Q: What does PBEsol give for Tl2SeBr6 (space group Fm-3m)?
A: The formation energy is -0.62 eV/atom.

Task: estimate the LDA result for ScYO3 (space group R-3c).
Answer: formation energy -3.62 eV/atom

Q: What does rVV10 give for SbB3N4 (space group P-6m2)?
A: The formation energy is 1.12 eV/atom.

Q: What does r2SCAN give for InNiO3 (space group P63/mmc, hexagonal) (remark: doubtful: it includes the strain energy of another functional's geometry)?
A: The formation energy is -1.37 eV/atom.

Task: estimate the RPBE result for TaWC (space group P3m1).
Answer: formation energy -0.36 eV/atom

Task: estimate the PBE result for Hf3Cr3CN5 (space group P3m1).
Answer: formation energy -0.96 eV/atom

Task: estimate the PBE result for CuInSe2 (copper indium diselenide) (space group P63/mmc, hexagonal).
Answer: formation energy -0.28 eV/atom
In experiments on CuInSe2 (I-42d), the formation enthalpy is -200 kJ/mol.

Task: estimate the PBE result for C3Mo2Ti2 (space group R3m, rhombohedral).
Answer: formation energy -0.41 eV/atom

Task: estimate the MACE-MPA-0 (machine-learned potential) result for Fe2Co2Ni (space group I4mm).
Answer: formation energy 0.05 eV/atom

Q: What does r2SCAN+rVV10 give for ScTaO4 (scandium tantalate) (space group P21/c, monoclinic) (remark: doubtful: it includes the strain energy of another functional's geometry)?
A: The formation energy is -3.54 eV/atom.

Q: What does SevenNet-l3i5+D3(BJ) (machine-learned potential) give for Sr2HfSnO6 (space group P4/mcc)?
A: The formation energy is -2.93 eV/atom.

Task: estimate the LDA result for In2GaAlO6 (space group Cm) (remark: doubtful: it includes the strain energy of another functional's geometry).
Answer: formation energy -2.25 eV/atom

Q: What does PBEsol give for B4Ti3V (space group Pm, monoclinic) (remark: doubtful: it includes the strain energy of another functional's geometry)?
A: The formation energy is -0.88 eV/atom.

Q: What does PET-MAD-S 1.6+D3(BJ) (machine-learned potential) give for Ga2SSe (space group P63mc, hexagonal)?
A: The formation energy is -0.76 eV/atom.

Q: What does PBE give for PbSb2P2I2 (space group R3m)?
A: The formation energy is 0.09 eV/atom.

Q: What does rev-vdW-DF2 give for Ge4SSe2Te (space group Cm, monoclinic)?
A: The formation energy is -0.22 eV/atom.